Calculated properties

## H-terminated Si(111) (one H per surface Si atom), etch step (*Si)GeH2F + HF(g) + H2O(g) → *SiH + GeH2F2(g) + H2O(g) (HF breaking the last Ge-Si back bond, with H2O as the proton's relay), 1.15 nm² supercell
HSE06-D3(BJ)//r2SCAN+rVV10 with a CCSD(T) cluster correction results
remark: r2SCAN+rVV10 missed its lab check on barriers
activation barrier relative to the adsorbed reactants: 2.39 eV
transition-state energy minus the sum of the isolated reactant energies: 1.57 eV
reverse activation barrier with respect to the adsorbed final state: 2.13 eV

## methylated amorphous SiO2 (a model of SiOCH), with 2.8 Si-CH3 and 1.4 OH per nm², reaction O-H* + AsH3 → O-AsH2* + H2, 1.45 nm² cell
HSE06-D3(BJ)//r2SCAN+rVV10 results
remark: r2SCAN+rVV10 missed its lab check on barriers; one patch of a glass that a learned potential made; the slab may have a lower form
activation energy from the adsorbed state: 2.83 eV
transition-state level, with the zero of energy at the separated reactants: 2.33 eV